First-principles data

amorphous Na2Si2O5, reaction Na-O + H2O → Na-OH + H-O of one molecule with one Na-O bond, at one 2.2 Å bond picked for a low transition state and for a low product, with the attacked Na bonded to 3 O, and the leaving O to 1 Si and 2 Na at angles of 87° and 145° to the bond by r²SCAN on r²SCAN+rVV10 geometries (remark: not checked against measurements; a learned potential made the glass; other bonds change too; the search is unsure in glasses with a metal) -> energy of the unreacted molecule adjacent to the bond vs. the isolated molecule and guest-free glass -1.09 eV
a-Zn₂SiO₄, reaction Si-O + HF → Si-F + H-O of one molecule with one Si-O bond, at one 1.63 Å bond picked as typical, with the attacked Si bonded to 4 O, and the leaving O to 1 Si and 2 Zn at angles of 122° and 129° to the bond by rev-vdW-DF2 on r²SCAN+rVV10 geometries (remark: not checked against measurements; a learned potential made the glass; other bonds change too; the search is unsure in glasses with a metal; the molecule is no longer intact at the start) -> energy of the unreacted molecule adjacent to the bond vs. the isolated molecule and guest-free glass 1.42 eV
porous organosilicate glass (SiCOH) with two methyl groups to three Si (modelled as Si27C18O45H54), reaction Si-O + HBr → Si-Br + H-O of one molecule with one Si-O bond, at one 1.64 Å bond picked for a low transition state, with the attacked Si bonded to 3 O and 1 C, and the leaving O to 2 Si at an angle of 128° to the bond by PBE0-D3(BJ) on r²SCAN+rVV10 geometries (remark: not checked against measurements; the glass is a bond-switching model) -> energy of the unreacted molecule adjacent to the bond vs. the isolated molecule and guest-free glass -0.36 eV
FSG (SiOF) with 7 at.% F (modeled as Si₃₆F₈O₆₈), reaction Si-F + H2 → Si-H + HF of one molecule with one Si-F bond, at one 1.58 Å bond picked as typical, with the attacked Si bonded to F at 1.58, O at 1.60, O at 1.61 and O at 1.61 Å, and the leaving F to 1 Si by rev-vdW-DF2 on r²SCAN+rVV10 geometries (remark: not checked against measurements; the glass is a bond-switching model) -> energy of the unreacted molecule adjacent to the bond vs. the isolated molecule and guest-free glass -0.11 eV